Simulation summary

Mn2CoSn [F-43m, no. 216], at 10 GPa by DFT-PBEsol (remark: doubtful) -> density of states within about 0.2 eV of the Fermi level 0.988 states/eV per atom, mean Fermi velocity 1.038 10⁵ m/s, spin polarisation near the Fermi level 94.11 %, largest spin moment on one atom 2.695 μB
Rb2AgF5 [P4/mmm] by PBEsol+D3(BJ) -> density of states within about 0.2 eV of the Fermi level 0.641 states/eV per atom
HfIr6Sn [P4/mmm, no. 123] by M06-SX -> density of states within about 0.2 eV of the Fermi level 0.318 states/eV per atom
W [Cccm] by OFR2 -> density of states within about 0.2 eV of the Fermi level 0.959 states/eV per atom
Pt3SSe3Te2 [Cm, no. 8] by mBEEF -> density of states within about 0.2 eV of the Fermi level 0.186 states/eV per atom
MgTi3Ru4 [R-3m] by vdW-DF-C09 -> density of states within about 0.2 eV of the Fermi level 0.667 states/eV per atom
In2Se [C2/m, no. 12], on the lattice of In2Te by DFT-r2SCAN (remark: doubtful) -> density of states within about 0.2 eV of the Fermi level 0.198 states/eV per atom
MoRh5 [Cmmm, no. 65] by PBEsol+SOC -> density of states within about 0.2 eV of the Fermi level 0.830 states/eV per atom
Pt6InSb [P4/mmm, no. 123] by DFT-HSE06 -> density of states within about 0.2 eV of the Fermi level 0.261 states/eV per atom
URuGa [P-62m, no. 189], +2.25% uniaxial strain along [0001] by AM05 -> density of states within about 0.2 eV of the Fermi level 1.790 states/eV per atom, spin polarisation near the Fermi level 50.12 %, largest spin moment on one atom 1.392 μB
Pd5Cu [Cmmm, no. 65] by SCAN+rVV10 -> density of states within about 0.2 eV of the Fermi level 1.269 states/eV per atom
Hf3Nb3Ge2Si [P-62m], on the lattice of Ti3Nb3Ge2Si by DFT-PBEsol -> density of states within about 0.2 eV of the Fermi level 0.486 states/eV per atom
NbNi5 [C2/m, no. 12] by DFT-r2SCAN -> density of states within about 0.2 eV of the Fermi level 0.789 states/eV per atom
CuSiP2 [I-42d, no. 122], -3.6% uniaxial strain along [100] by DFT-r2SCAN -> density of states within about 0.2 eV of the Fermi level 0.500 states/eV per atom, energy relative to the unstrained cell 0.189 meV/atom, uniaxial stress, positive in tension -0.494 GPa
Ba2Cu2CoO2Se2 [I4/mmm] by AM05 -> density of states within about 0.2 eV of the Fermi level 0.421 states/eV per atom, spin polarisation near the Fermi level -57.53 %, largest spin moment on one atom 1.802 μB
WTe3 [Cmcm, no. 63] by r²SCAN+rVV10 -> density of states within about 0.2 eV of the Fermi level 0.365 states/eV per atom
GaCoF6 [R-3, no. 148], +1.5% uniaxial strain along [0001], other dimensions held by DFT-PBEsol -> density of states within about 0.2 eV of the Fermi level 0.769 states/eV per atom, spin polarisation near the Fermi level -100 %, largest spin moment on one atom 3.111 μB, energy relative to the unstrained cell 0.540 meV/atom, uniaxial stress, positive in tension 1.796 GPa
AlMo8 [I4/mmm] by DFT-PBEsol -> density of states within about 0.2 eV of the Fermi level 0.551 states/eV per atom, shear modulus (Hill average) 112.4 GPa, Young's modulus (Hill average) 293.8 GPa, elastic constant C11 410.6 GPa, elastic constant C12 171.8 GPa, elastic constant C13 165.4 GPa
tetragonal TaRu by LAK -> density of states within about 0.2 eV of the Fermi level 0.898 states/eV per atom, mean Fermi velocity 4.975 10⁵ m/s
Ti5Rh [C2/m, no. 12], +3.38% shear strain between [001] and [010] by vdW-DF3-opt1 -> density of states within about 0.2 eV of the Fermi level 1.449 states/eV per atom
MnFeCo3PtNi2 [P2/m, no. 10], +1.2% biaxial strain in the (001) plane by DFT-r2SCAN -> density of states within about 0.2 eV of the Fermi level 0.636 states/eV per atom, spin polarisation near the Fermi level -54.50 %, largest spin moment on one atom 3.447 μB
Sc2FeCo3 [R-3m, no. 166], +1.6% biaxial strain in the (0001) plane, other dimensions held by DFT-HSE06 -> density of states within about 0.2 eV of the Fermi level 0.346 states/eV per atom, spin polarisation near the Fermi level -31.25 %, largest spin moment on one atom 2.885 μB
full-Heusler MnCo2Si, +2% biaxial strain in the (111) plane, other dimensions held by DFT-HSE06 -> density of states within about 0.2 eV of the Fermi level 0.255 states/eV per atom, spin polarisation near the Fermi level 34.19 %, largest spin moment on one atom 3.513 μB [experiment: unstrained MnCo2Si (L21, Fm-3m): ordered moment 3.6 μB (for Mn)]
TiNb2TaC4 [P2/m, no. 10] by BEEF-vdW -> density of states within about 0.2 eV of the Fermi level 0.345 states/eV per atom